## O vacancy with added N near the interface of nitrided SiO2 on the polar faces of 4H-SiC, nitrided SiO2/4H-SiC(0001) Si-face interface 1, 0.9 Å into the amorphous SiO2
HSE06 results
remark: one site in one model
total spin moment in charge state -1: 0.00 μ_B
d(N–Si), shortest bond of the N atom, q = -1: 1.634 angstrom
IAO charge of the N atom, charge state -1: -1.18 e